First-principles data

Formula & Space group & Functional & Bulk modulus [GPa] \\
\hline
HgZn2Te3 & Imm2 & DFT-PBEsol & 47 \\